{"formula": "Ge1 La4 S3", "sg": "I4/mmm, #139", "xc": "r2SCAN+rVV10", "G [GPa]": 45, "modulus of elasticity [GPa]": 112}
{"formula": "WSi7Se8S7F", "sg": "P1", "xc": "DFT-HSE06", "theoretical lowest direct bandgap [eV]": 2.40}